{"compound": "+2 charge state of the peroxide created when holes self-trap in an amorphous InGaZnO₄ model cooled at 3 K/ps", "system": "localized within a few Å of an O site at the valence band maximum, originally coordinated by one Ga (1.82 Å) and two Zn (1.89, 1.90 Å)", "method": "HISS", "remark": "a learned potential made the glass; not checked against measurements, and a related check on crystals missed; a single hole may be bound too weakly; one site in one model; includes a lasting rearrangement of the glass", "correlation energy U [eV]": -0.26}